CuYO₃ (P6₃cm) by r2SCAN → net moment 0.0 μB/atom